{"compound": "zinc blende ZnO with S on 4.17% of the anion sites", "system": "stress-free, Zn48O46S2 cell", "method": "LDA", "remark": "not checked against measurements", "lattice constant a [Å]": 4.522}
{"compound": "amorphous In-Zn-O with In:Zn = 2:1", "system": "O atom (bonded to 2 In and 1 Zn; to 3 In and 1 Zn without the defect; 1.90 Å from the defect) at an O vacancy holding one H (charge +1; as H on metal; the missing O was bonded to 3 In and 1 Zn; nearest metals In at 2.3 Å, In at 2.4 Å, In at 2.4 Å, Zn at 2.7 Å and In at 2.9 Å)", "method": "r2SCAN", "remark": "such values missed their lab check; a learned potential made the glass; the structure isn't a minimum in HSE06; includes a lasting rearrangement of the glass", "quadrupole coupling C_Q of ¹⁷O [MHz]": 5.38, "field-gradient asymmetry η": 0.83}
{"compound": "the reaction SiH4* → SiH3* + H* on Si-terminated NiSi2(111) precovered with 1.7 PF3 per nm²", "system": "1.15 nm² cell", "method": "rev-vdW-DF2", "remark": "not checked against measurements; an adsorbed state may be short-lived", "reaction energy (each species adsorbed separately) [eV]": -0.80}
{"compound": "amorphous In-Ga oxide (In:Ga = 1:1)", "system": "In atom (with a share of the trapped electrons; neighbours O at 2.11, 2.20, 2.24 and 2.33 Å; nearest metal In at 2.66 Å; 3.5 Å from the defect) at interstitial H (charge -1; as a hydroxyl; nearest metals Ga at 2.3 Å, Ga at 2.6 Å, In at 2.6 Å, Ga at 2.6 Å and In at 2.7 Å)", "method": "LAK ΔSCF on r2SCAN geometries", "remark": "not checked against measurements; a learned potential made the glass; metals trap two of the electrons, and in HSE06 such forms are almost never as stable as charge +1; includes a lasting rearrangement of the glass; without the cell's charged background, about 0.2 eV higher per unit of positive charge", "core-level In 3d binding-energy shift (relative to its element's mean in the defect-free film) [eV]": -0.48}
{"compound": "wurtzite ZnO", "space_group": "P63mc", "system": "S on O's site next to interstitial Zn, in its lowest form at each charge", "method": "DD-r2SCAN", "remark": "not checked against measurements", "lowest principal value of the elastic dipole (positive if it expands the crystal) (charge +2, Fermi level at the valence band top) [eV]": 23.8, "middle principal value of the elastic dipole (positive if it expands the crystal) (charge +2, Fermi level at the valence band top) [eV]": 25.5, "highest principal value of the elastic dipole (positive if it expands the crystal) (charge +2, Fermi level at the valence band top) [eV]": 26.8}
{"compound": "Al-doped MgZnO2 (Pmc2₁) with 3.12% of the Zn sites replaced by Al (6.6×10²⁰ cm⁻³)", "system": "ordered alloy, periodic array of neutral dopants, at the undoped r2SCAN lattice, no spin-orbit coupling", "method": "TASK on r2SCAN geometries", "remark": "not checked against measurements", "number of free electrons per dopant": 1}
{"compound": "As• defect bonded to one each of Al, Ga and In near the Al2O3/In0.5Ga0.5As(001) (As-terminated) interface", "system": "1.0 Å into the In0.5Ga0.5As from interface 2, the lower As-terminated (001) face of In0.5Ga0.5As against Al2O3, total charge 0, reaction: As-H + HCl → As-Cl + H2", "method": "HISS", "remark": "one path at one site in one model; an end point may not be fully relaxed; more than one step, with one saddle converged; the path dips below its end; not checked against measurements", "reverse barrier [eV]": 0.73}
{"compound": "C substituting for Si at the coincidence interface of tetragonal MoSi2(110) with N-terminated TiN(111)", "system": "one solute atom per 0.71 nm², matched at 4:9 surface cells, rotated by 0.1°, TiN strained by 0.9% and 0.6%", "method": "r2SCAN", "remark": "not checked against measurements; an idealized interface, with no sites tried inside the TiN; the fracture surfaces are metastable", "free-surface segregation energy from a substitutional site in bulk MoSi2 (negative if bound) (solute on the TiN fracture surface) [eV]": -1.72}
{"compound": "(0001) face of 4H-SiC with each surface silicon capped by a single OH group", "system": "band of the torsion of OH bonded to Si (mixed with the motion of the slab's own bonds; 3 modes per cell) at the reacting site before the step O-H* + HfCl4 → O-HfCl3* + HCl, 1.0 nm² cell", "method": "PBEsol", "remark": "an idealized termination; less sure, as it couples to atoms that were held", "harmonic wavenumber (intensity-weighted mean) [cm-1]": 630}
{"compound": "amorphous In-Ga-O with In:Ga = 1:5", "system": "O atom (bonded to 3 Ga; 3.11 Å from the defect) at an O vacancy holding one H (charge -1; as H on metal; the missing O was bonded to 1 In and 2 Ga; nearest metals Ga at 1.3 Å, Ga at 2.0 Å, In at 2.2 Å, Ga at 3.5 Å and Ga at 3.6 Å)", "method": "r2SCAN", "remark": "not checked against measurements; a learned potential made the glass; metals trap two of the electrons, and in HSE06 such forms are almost never as stable as charge +1; without the cell's charged background, about 0.2 eV higher per unit of positive charge; with the core hole its sign may differ", "initial-state O 1s binding-energy shift (relative to its element's mean in the defect-free film) [eV]": -0.03, "initial-state O 1s binding-energy shift (relative to the same atom without the defect) [eV]": -0.09}
{"compound": "Hf atom migration along the coincidence-matched Rh(111)/TiN(111) heterointerface with Ti-terminated TiN", "system": "matched at 16:13 surface cells, rotated by 13.9°, TiN strained by -0.4% and -0.4%", "method": "PBEsol", "remark": "the same calculation in r2SCAN missed its lab check; an idealized interface; metastable, as the host can rebuild around the defect", "activation energy including any defect formation (along [-101]) [eV]": 3.47, "activation energy including any defect formation (along [1-21]) [eV]": 3.47, "activation energy in the easiest direction minus the bulk's [eV]": -0.40, "activation energy in the easiest direction minus the bulk's, plus the segregation energy [eV]": -0.40}
{"compound": "amorphous In-Ga-Zn oxide (In:Ga:Zn = 1:4:1)", "system": "Zn atom (bonded to 4 O at 1.94 to 2.01 Å), defect-free, quenched sample 8", "method": "r2SCAN with semicore states", "remark": "such values missed their lab check; a learned potential made the glass", "quadrupole coupling C_Q of ⁶⁷Zn [MHz]": 15.2}
{"compound": "product complex (PC) for the ligand exchange NbH2F3(g) + SiH4(g) → NbH3F2(g) + SiH3F(g)", "system": "singlet", "method": "ωB97M-V//ωB97X-D3(BJ)", "remark": "not checked against measurements", "enthalpy at 298 K relative to the separated reactants [kJ/mol]": -34.2}
{"compound": "H-passivated Ge(001)-(2×1)", "system": "reaction GeH4(g) + H* → GeH3* + H2(g) (exchange with a surface group; the molecule's Ge atom gives one of its own H atoms to the leaving group, and takes the surface's) at a surface Sn atom next to Ge, 2.56 nm² cell", "method": "ωB97M-V//r2SCAN+rVV10 with a CCSD(T) cluster correction", "remark": "not checked against measurements", "adsorption energy before reaction (negative if bound) [eV]": -0.27}
{"compound": "cleavage of the Si–O bond in the Zr silicate model cluster SiF3-OZr(OH)3 by aqueous HF", "system": "3 further explicit waters, etchant at 1 mol/L, associative path", "method": "ωB97M-V/C-PCM//B3LYP-D4", "remark": "this method missed its lab check; in ωB97M-V/SMD it lies below a neighboring minimum, so is no barrier from that side; includes the metal's uptake of water; the metal may hold too few waters; forms with a further bridge, which can be much lower, were left out", "Gibbs energy of the fourth transition state relative to the separated reactants (H transfer, 25 °C) [kJ/mol]": -66.3}
{"compound": "the reaction SiN(CH2CH(CH3)(O))(CH3)2* → dmap* + Si* on Ni(111)", "system": "dmap: 1-dimethylamino-2-propoxide", "method": "harmonic transition-state theory on r2SCAN+rVV10//rev-vdW-DF2", "remark": "the same calculation in rev-vdW-DF2 missed its lab check on barriers", "log10 of the forward rate constant in s⁻¹ (200 °C)": 9.2, "log10 of the forward rate constant in s⁻¹ (300 °C)": 9.9, "log10 of the forward rate constant in s⁻¹ (400 °C)": 10.5, "log10 of the backward rate constant in s⁻¹ (300 °C, per site at unit coverages)": 6.5}
{"compound": "In2O3 (diindium trioxide)", "space_group": "Ia-3, no. 206", "system": "bixbyite-type structure, in tension along [111], other stresses relaxed", "method": "r2SCAN", "true tensile stress (at 13.3% tensile strain) [GPa]": 14.8, "true tensile stress (at 15% tensile strain) [GPa]": 14.6, "true tensile stress (at 17.5% tensile strain) [GPa]": 13.5}
{"compound": "rhombohedral Bi2Se3", "space_group": "R-3m", "system": "B on Se's site, on the 3a site with 6 Bi neighbours at a mean 3.07 Å", "method": "DD-RSH-CAM", "remark": "spin-orbit coupling matters here, and is left out; an unsure finite-size correction; this method missed its lab check", "transition level above valence band (+5/+3) [eV]": 0.43, "transition level below conduction band (+5/+3) [eV]": 0.32}
{"compound": "bare Ru(0001)", "system": "band of the skeletal bend at W bonded to five F and three Ru (mixed with the Ru-F stretch of F bonded to Ru and W; the higher in wavenumber of 2 such; one mode per cell) at the reacting site before the step WF5* → WF4* + F* (earlier: WF6 dissociates at its bond to F), 1.0 nm² cell", "method": "rev-vdW-DF2", "remark": "such values missed their lab check in r2SCAN+rVV10", "harmonic wavenumber [cm-1]": 345}
{"compound": "aqueous conversion of [Ru(SO4)(OH)(H2O)4]⁻ (octahedral, singlet, ligand bound by 1 sulfuryl O) to [Ru(SO4)(OH)(H2O)3]⁻ (octahedral, singlet, ligand bound by 2 sulfuryl O)", "system": "balanced by liquid water; ligand, in any protonation state: sulfate", "method": "ωB97M-V/SMD//B3LYP-D4 with no outer waters", "remark": "not checked against measurements", "standard Gibbs energy change at 25 °C [kJ/mol]": 18.9}
{"compound": "amorphous In-Ga-O with In:Ga = 3:1", "system": "O atom (bonded to 3 In; 2.74 Å from the defect) at an O vacancy holding one H (charge +1; as H on metal; the missing O was bonded to 4 In; nearest metals In at 1.9 Å, In at 2.3 Å, In at 2.6 Å, In at 2.8 Å and In at 3.3 Å)", "method": "HSE06 on r2SCAN geometries", "remark": "such values missed their lab check; a learned potential made the glass", "quadrupole coupling C_Q of ¹⁷O [MHz]": 5.21}
{"compound": "polar orthorhombic (Pca21) Hf0.25Zr0.75O2 with Al on 12.5% of the cation sites and compensating vacancies on 3.12% of the O sites", "system": "stress-free, one quasi-random Zr21Hf7Al4O62 cell, single domain, axis 1 the long one and 3 along the polarization as counted from fluorite", "method": "r2SCAN+rVV10", "remark": "not checked against measurements; a more distorted form of the stress-free polar phase is lower", "elastic constant C11 [GPa]": 274, "elastic constant C22 [GPa]": 351, "elastic constant C33 [GPa]": 317, "elastic constant C23 [GPa]": 103, "elastic constant C13 [GPa]": 63, "elastic constant C12 [GPa]": 110}
{"compound": "NH2 on EtCp-precovered Ir(211) (1.6 EtCp/nm²)", "system": "1.82 nm² cell", "method": "rev-vdW-DF2", "remark": "this method missed its lab check on clean surfaces", "formation energy (against NH3(g) and H2(g)) [eV]": -1.11}
{"compound": "α-PdCl2, (110) surface", "system": "reaction Pd* + 2 Cl* + 2 Hacac(g) → Pd vacancy + Pd(acac)2(g) + 2 HCl(g) at a top Pd atom (originally bonded to 4 Cl), 1.55 nm² cell", "method": "HSE06-D3(BJ)//r2SCAN+rVV10", "remark": "r2SCAN+rVV10 missed its lab check on which materials etch", "overall reaction energy per atom removed [eV]": 4.39}